PET-MAD-S 1.6 (machine-learned potential) run on Al6NP3As2 (Pm) finished: bulk elastic modulus = 85 GPa
GGA-PBEsol run on TlSbTe2 (C2/m) (remark: doubtful: it relaxed to a cell whose proportions differ from the given one's by over 8%) finished: bulk elastic modulus = 36 GPa
GGA-PBEsol run on Ni9GeSb2 (P4/mmm) finished: bulk elastic modulus = 201 GPa
MACE-MPA-0 (machine-learned potential) run on TiCu5Au4 (C2/m, monoclinic) finished: bulk elastic modulus = 134 GPa
PET-MAD-S 1.6 (machine-learned potential) run on Li4CaSb2 (R-3m, rhombohedral) finished: bulk elastic modulus = 31 GPa
DFT-LDA run on In3Se4 (P-43m) finished: bulk elastic modulus = 28 GPa
GGA-PBEsol run on Cu2SiSe4 (I-42m, tetragonal) finished: bulk elastic modulus = 42 GPa
GGA-PBEsol run on BaTiV2O8 (C2/m, monoclinic) finished: bulk elastic modulus = 54 GPa